Calculated properties

formula & symmetry & system & functional & remark & result \\
\hline
initially bare amorphous HfO2, then modified (added HBr: 7.5 per nm²) & - & recoil ejection of HfBr3 from the surface, kick along the outward normal to the group HfBr3 as a whole, which has 2 Hf-Br and 1 Hf-O bonds to the surface and whose Hf lies 1.29 Å below the highest atom, 1.19 nm² cell at 0 K, one trajectory after a recoil of 3.584 eV & r2SCAN molecular dynamics & may be off, as the trajectory didn't conserve energy well; a learned potential made the glass & potential energy change at 41.8 fs 0.64 eV; potential energy change at 91.3 fs 1.53 eV; potential energy change at 154.3 fs 2.00 eV; potential energy change at 235.3 fs 2.06 eV; potential energy change at 329.8 fs 2.39 eV; potential energy change at 424.3 fs 1.84 eV \\
cubic indium oxide & - & substitutional As impurity at the O site (As_O), net spin moment: 1 μB for charge +4, 0 μB for charge +3 & r2SCAN + one-dimensional multiphonon theory with HSE06 coupling & it has rearranged away from the named sites; one charge is never the lowest (negative U); from an extrapolated curve; such values missed their lab check badly, and real capture can be far faster & direct non-radiative multiphonon capture cross-section for electrons at 300 K, defect initially in charge state +4 6.1e-14 cm² \\
atomic H adsorbed on Al/Rh-terminated RhAl(110) precovered with 3.0 PF3 per nm² & - & 1.01 nm² cell & rev-vdW-DF2 & this method missed its lab check on clean surfaces & E_form (ref. H₂(g)) -0.47 eV; adsorption energy difference from the bare surface (positive if weaker) 0.03 eV \\
[Ru(C₂H₄NO₂)(OH)(H₂O)₃] in aqueous solution & - & octahedral, singlet, ligand bound by 1 amine N and 1 carboxyl O; ligand, in any protonation state: glycinate & ωB97M-V/SMD//B3LYP-D4 with no outer waters & - & E_HOMO -7.052 eV; lowest virtual orbital energy εL (possibly a diffuse state) 0.607 eV; continuum solvation energy -227.2 kJ/mol; magnitude of the dipole moment 16.16 D \\
amorphous 2:1:2 indium-gallium-zinc oxide & - & In atom (bonded to 5 O; 3.74 Å from the defect) at interstitial H (charge -1; as a hydroxyl; nearest metals Zn at 2.4 Å, Zn at 2.5 Å, In at 2.7 Å, In at 2.9 Å and In at 3.0 Å) & HSE06 on r2SCAN geometries & such values missed their lab check, which had only other elements; a learned potential made the glass; it may ionize in a larger cell; metals trap two of the electrons, and in HSE06 such forms are almost never as stable as charge +1; includes a lasting rearrangement of the glass & indium-115 quadrupolar coupling C_Q 261 MHz \\
rearranged form of bare β-Si3N4(0001) & - & one impact of a neutral 25 eV O atom, incident along the normal, aimed at a point 0.1 Å from the highest Si atom, on a line that passes 0.10 Å from Si 0.6 Å below the top and 1.66 Å from N at the top, slab at 0 K & RPBE on r2SCAN geometries & not checked against measurements; one trajectory, not a mean & energy of the relaxed post-impact slab and all outgoing species at rest, relative to the initial slab plus the isolated projectile 3.25 eV \\
amorphous In-Ga oxide (In:Ga = 1:5) & - & Ga atom (neighbours O at 1.83, 1.84, 1.99 and 2.26 Å; H at 1.57 Å; nearest metal In at 3.05 Å; 1.57 Å from the defect) at interstitial H (charge -1; as H on metal; nearest metals Ga at 1.6 Å, In at 2.1 Å, Ga at 3.0 Å, Ga at 3.0 Å and Ga at 3.3 Å) & HSE06 ΔSCF on r2SCAN geometries & not checked against measurements; a learned potential made the glass; usually not the lowest form at this charge; without the cell's charged background, about 0.2 eV higher per unit of positive charge & Ga 2p chemical shift in binding energy, referenced to the average of all Ga sites in the defect-free film -0.56 eV \\
(111)-oriented rock-salt SrO/BaO superlattice & - & (m, n) = (2, 2) cation layers, stress σ = 0, space group R3̄m & r2SCAN+rVV10 & not checked against measurements & fractional contribution of oxygen to the valence band edge 0.85; fractional contribution of barium to the valence band edge 0.12; normalized projection of the CBM onto Ba atoms 0.61; normalized projection of the CBM onto Sr atoms 0.33; normalized projection of the CBM onto O atoms 0.06 \\
the reaction SiF4* → SiF3* + F* on Si-terminated PtSi(011) (axes b < a < c) precovered with 10.1 Si per nm² & - & 1.58 nm² cell & harmonic transition-state theory on RPBE//rev-vdW-DF2 & the reactant is unbound in this method, so this means little & log10(kf/s⁻¹) at 200 °C 0.6; log10(kf/s⁻¹) at 300 °C 2.5; log10(kf/s⁻¹) at 400 °C 3.9 \\
α-alumina & - & Ga-vacancy pair (Ga_Al–V_Al), charge -2, spin 1/2, about C1 symmetry, nucleus: Ga with 6 O at 1.81 to 2.19 Å, part of the defect, 4.13 Å from the atom with the most spin & hybrid DFT (HSE06) & - & nuclear quadrupole coupling constant (NQCC) of gallium-69 -18.1 MHz; EFG asymmetry parameter η 0.64; Voronoi atomic spin population ρ 0.000 electrons \\
BCl(OCH₃)₂ + CH₃OH → B(OCH₃)₃ + HCl protolysis transition state in the gas phase & - & singlet-state reaction & ωB97X-D3(BJ) & - & imaginary frequency magnitude 295 cm-1; net charge of the first reactant fragment from Hirshfeld population analysis -0.28 e \\
hydrolytic cleavage of the indium–nitrogen bond of the InN model compound In(OH)₂(H₂O)-NH₂ by H₃O⁺ in aqueous acid & - & hydrolysis reaction, 3 additional explicit waters, etchant concentration 1 mol/L & ωB97M-V/SMD//B3LYP-D4 & this method missed its lab check; the change with temperature is unreliable; the metal has fewer neighbors than in many solids, so may react far more easily than its film; the metal may hold too few waters; ωB97M-V's barriers on metals are below measured ones & overall free-energy barrier ΔG‡ (80 °C, largest climb from the reactants or any earlier minimum) 55.6 kJ/mol; lg(k/s⁻¹) per bond from Eyring theory at 80 °C and c(etchant) = 1 mol/L 4.6; overall free-energy barrier ΔG‡ (160 °C, largest climb from the reactants or any earlier minimum) 56.1 kJ/mol; lg(k/s⁻¹) per bond from Eyring theory at 160 °C and c(etchant) = 1 mol/L 6.2 \\
aluminum nitride & - & substitutional Ir impurity at the Al site (Ir_Al), charge -1, spin 3/2, about C3v symmetry, nucleus: N with 3 Al at 1.84 to 1.85 Å and 1 Ir at 2.14 Å, 2.14 Å from the atom with the most spin, mean of 3 alike & DD-PBE0 on HSE06 geometries & - & ¹⁴N Fermi contact hyperfine constant 5.73 MHz; dipolar hyperfine coupling T of ¹⁴N (A∥ = A_iso + 2T) 1.28 MHz; ¹⁴N quadrupole coupling constant e²qQ/h 1.56 MHz; Voronoi atomic spin population ρ 0.170 electrons \\
the reaction Ru(EtCp)(dmpd)* → Ru(CH3C(CH)CHC(CH2)CH3)(EtCp)* + H* on Ru(10-15) precovered with 5.9 CO per nm² & - & 1.69 nm² cell, dmpd: 2,4-dimethylpentadienyl & harmonic transition-state theory on rev-vdW-DF2 & this method missed its lab check on clean surfaces' barriers; the barrier may be too high, as the path starts above the reactants' lowest state; may be too fast, as any rise to the separated fragments isn't counted & log10(kf/s⁻¹) at 200 °C 9.5; log10(kf/s⁻¹) at 300 °C 10.4; log10(kf/s⁻¹) at 400 °C 11.0 \\
C-type scandium oxide & - & Sc vacancy (V_Sc), at the Sc site with 6 O neighbors (average distance 2.12 Å), spin moment 0 μB in the -1 charge state and 1 μB in the -2 charge state, with the -2 charge state in a metastable structure & HISS & one charge is never the lowest (negative U) & ΔQ (-1/-2) 5.32 amu^½ Å; largest shift in atomic position between the relaxed -1 and -2 charge states 0.83 Å \\
reaction WO2Cl2(g) + 8/3 BH3(g) → W(s) + 2/3 BCl3(g) + 2 BH2OH(g) + H2(g) & - & - & ωB97M(2) with measured sublimation enthalpies & the same calculation in ωB97M-V missed its lab check & reaction enthalpy at 298 K -3.51 eV \\
InGaZnO₄ with an amorphous structure & - & O atom (of a hydroxyl; neighbours In at 2.10 Å (which has 6 O), In at 2.14 Å (5 O); H at 0.995 Å; 1.0 Å from the defect) at interstitial H (charge +1; as a hydroxyl; nearest metals Zn at 2.6 Å, In at 2.6 Å, Ga at 2.6 Å, In at 2.7 Å and Zn at 2.8 Å) & LAK on r2SCAN geometries & such values missed their lab check; a learned potential made the glass; includes a lasting rearrangement of the glass & NQCC C_Q for ¹⁷O 5.93 MHz; EFG asymmetry parameter η 0.57 \\
a-GaZnO (Ga:Zn = 2:1) & - & O atom (neighbours Ga at 1.82 Å (which has 4 O), Zn at 1.93 Å (4 O), Zn at 1.94 Å (4 O)), defect-free, melt-quenched sample 2, broadened by 1 eV, energy scale aligned to the experimental peak of ZnO & r2SCAN with a full core hole & not checked against measurements; a learned potential made the glass & O K-edge absorption cross section at the 1st of 2 peaks 1.23 Mb; O K-edge XAS peak cross-section (peak 2 of 2) 0.42 Mb \\
initial complex formed by YCl₃ and SiH₂Cl₂ en route to Y(SiHCl₂)Cl₂ and HCl via gas-phase silylation & - & multiplicity: singlet & PW6B95-D3(BJ)//ωB97X-D3(BJ) & not checked against measurements & enthalpy relative to the separated reactants at 298 K -64.9 kJ/mol \\
SiHCl₃ on Si-precovered (14.4 Si/nm²) Ru/Si-terminated CsCl-type RuSi(110) & - & slab area 0.97 × 10⁻¹⁴ cm² per cell & RPBE//rev-vdW-DF2 & the same calculation in rev-vdW-DF2 missed its lab check on clean surfaces; an adsorbed state may be short-lived; it may split as it lands; it binds differently on the clean surface & adsorption energy difference from the bare surface (positive if weaker) -0.31 eV \\
bare Al(111) & - & band of the Al-C stretch of C bonded to Al and O (one mode per cell) at the reacting site after the step Ru(dmbd)(CO)3 → Ru(dmbd)(CO)2* + CO* (dmbd = 2,3-dimethylbutadiene), 1.1 nm² cell & rev-vdW-DF2 & the product may have lower forms & mean bond length ⟨r⟩ of the stretching bonds 2.011 Å \\
tetragonal SrTiO₃(001) surface with TiO₂ termination, bare to begin with, plus 5.0 adsorbed HF per nm² & - & periodic surface cell, 1.21 nm² in area & r2SCAN+rVV10 & a rebuilt layer, which a real surface needn't reach & number of severed backbonds in the slab cell 12 \\
HNMe2 adsorbed on Si(111), with one F on each top Si atom & - & coverage 0.87 per nm², intact & r2SCAN+rVV10 & an idealized termination & distortion energy of the surface on adsorption 1.77 eV; molecular deformation energy on adsorption 0.08 eV; adsorbate-surface interaction energy relative to the deformed fragments -2.51 eV; non-local van der Waals contribution to the adsorption energy -0.32 eV \\
*Rh(CH₃)(CO)₂ + *H → *Rh(CO)₂ + *CH₄ on Rh(100) & - & - & rev-vdW-DF2 & the saddle is only one stage's, and another may be higher; DFT didn't follow the whole path & dTS(Rh-C), breaking bond 2.17 Å; C–H distance in the transition state, forming bond 1.66 Å; magnitude of the imaginary frequency at the transition state in the rigid-slab approximation 722 cm-1; Bader charge on the adsorbate in the transition state (net) -0.23 e; ZPE correction to the forward barrier 0.03 eV \\
bare (0001)-oriented cobalt surface & - & ordered monolayer of the carboxylic acid C13H10O2 (R-COOH → RCOO* + ½ H2, R = biphenyl-4-yl), molecules packed at 4.76 per nm², 2 to a cell & BEEF-vdW on rev-vdW-DF2 geometries & not checked against measurements; uncertain by about 0.2 μB & Δμ_spin of the ferromagnetic slab (coated − uncoated) -0.1 μB per molecule \\
NbAl3 & I4/mmm & Os migration by the vacancy mechanism, on Al's site, paired with a vacancy of Al & optB86b-vdW on r2SCAN geometries & not checked against measurements; activation energies built on it missed their lab check & migration barrier within the (001) plane 1.21 eV; upper limit on the migration energy for diffusion in all three dimensions 1.53 eV; highest saddle-point energy for solute jumps, relative to the most stable solute–vacancy pair 1.21 eV \\
Mo₃Al & No. 223 & substitutional Nb impurity at the Mo site (Nb_Mo) & PBEsol on r2SCAN geometries & not checked against measurements & solution energy of Nb relative to bulk Nb and bulk Mo -0.14 eV \\
gaseous Pd(NH2)(hfac) & - & name: amido(hexafluoroacetylacetonato)palladium & ωB97M-V//ωB97X-D3(BJ) & - & positive-ion energy change on relaxing from the neutral's geometry -0.81 eV; E(anion, optimized) − E(anion, neutral geometry) -0.58 eV \\
bare Si₀.₅Ge₀.₅(100) slab with surface dimers buckled in a p(2 × 2) pattern & - & Si atom (in H6NSi2; bonded to 3 H and N; one of 2 alike) of reacted trisilylamine (split into SiH3 (on Ge) and H6NSi2 (on Si)), adsorbed at a surface density of 0.82 × 10¹⁴ per cm² & r2SCAN ΔSCF on r2SCAN+rVV10 geometries & its lab check passed, but had no case like this; one random arrangement of the alloy; other products may be lower & Si 2p3/2 binding energy (referenced to the vacuum level of the adsorbate-free surface, calibrated to one measured line) 105.69 eV; Si 2p3/2 binding energy shift relative to the substrate peak 1.48 eV; Si 2p3/2 core-level shift excluding final-state screening, relative to the same line of the substrate -0.17 eV; Si 2p3/2 XPS shift due to final-state effects, measured from the substrate's own peak 1.65 eV \\
rhombohedral lanthanum aluminate & - & substitutional Sb impurity at the Al site (Sb_Al), net spin moment: 0 μB for charge +2, 1 μB for charge +1 & HISS & one charge is never the lowest (negative U); from an extrapolated curve; such barriers missed their lab check, and real ones can be far lower & electron capture barrier Eb (classical, CCD, initial charge state q = +2) 0.31 eV; ΔEb for e⁻ capture (Marcus), initial charge state +2 0.30 eV; hole capture barrier from Marcus theory (initial charge state +1) 2.20 eV \\
cyclo[CCCHCHCHCH](ads) → CCHCHCHCHC(ads) on Ir(100) & - & - & rev-vdW-DF2 & not checked against measurements & ΔE of reaction with adsorbates at infinite separation 0.30 eV \\
interstitial H near the interface of amorphous SiO2 on monolayer MoS2 & - & 0.4 Å into the monolayer MoS2 from interface 1, bonded to 1 O at charge +1, bonded to 1 S at charge -1 & r2SCAN+rVV10 & one site in one model; a metastable level in HSE06; includes a wider rearrangement of the stack; its depth differs with its charge; the same calculation in HSE06 missed its lab check & ε(+1/0) − E_VBM (monolayer MoS₂) 1.55 eV \\